Calculated properties

compound & space group & system & method & volume [Å^3/atom] \\
\hline
Y$_{6}$PbSn & P4/mmm & - & LDA & 26.2 \\
PtCu$_{5}$ & Cmmm & +1% uniaxial strain parallel to [001] & r2SCAN & 12.2 \\